Computed values

Task: estimate the r2SCAN+D3(BJ)-ATM result for a Sn dopant on a Ga site in GaZnIrTi (space group F-43m) (1 out of 8) (remark: doubtful: the moment doesn't fit the electron count, so bands are partly filled on this k-mesh).
Answer: net magnetic moment of the simulation cell (spin only) 0.778 μB and largest single-site spin moment (m_max) 0.066 μB